Simulation summary

## Y6Rh2Al5InGe4 (Amm2, no. 38)
PET-OMAD-S (machine-learned potential) results
bulk modulus: 90 GPa

## RbTlCdSe2 (C2/m, no. 12)
PET-OMat-S+D3(BJ) (machine-learned potential) results
bulk modulus: 17 GPa

## Y4AgZn (P4/mmm, no. 123)
PET-OMAD-S (machine-learned potential) results
bulk modulus: 52 GPa

## InGa2BAs4 (Cm, no. 8)
MACE-MPA-0 (machine-learned potential) results
bulk modulus: 64 GPa